Simulation summary

compound	space group	case	functional	quadrupolar coupling constant C_Q for nitrogen-14 [MHz]	atomic spin population (Voronoi partitioning) [electrons]
α-gallium nitride	-	complex formed by the Li interstitial and Ca at the Ga position, charge +1, spin 1/2, about Cs symmetry, nucleus: N with 3 Ga at 1.96 to 2.00 Å and 1 Ca at 2.17 Å, with the most spin	r2SCAN on HSE06 geometries	2.87	0.672
wurtzite aluminum nitride	P6_3mc	complex formed by Zn at the Al position and Li at the Al position, charge -1, spin 1, about Cs symmetry, nucleus: N with 3 Al at 1.90 to 1.91 Å and 1 Li at 2.23 Å, with the most spin	r2SCAN on HSE06 geometries	5.21	0.709
beta-silicon nitride	-	complex formed by a Si antisite on the N site and Hf at the Si position, charge -2, spin 1/2, on the N site with 3 Si at a mean 1.74 Å, about C1 symmetry, nucleus: N with 3 Si at 1.74 to 1.75 Å, 2.79 Å from the atom with the most spin	r2SCAN on HSE06 geometries	-2.35	0.049
hexagonal boron nitride	-	complex formed by a N antisite on the B site and Mg at the B position, at the measured lattice, charge +2, spin 1/2, about C1 symmetry, nucleus: N with 3 B at 1.43 to 1.45 Å, 2.4 Å from the atom with the most spin	r2SCAN on HSE06 geometries	0.27	0.047